Calculated properties

| Crystal | Space group | System | Theory | Calculated widest band gap in the vicinity of the Fermi level [eV] | Calculated HOMO-LUMO gap [eV] |
|---|---|---|---|---|---|
| In5GaAs5Sb | Cm | neutral As vacancy (site 5 of 5), 36-atom cell | HSE06 | 0.624 | 0.000 |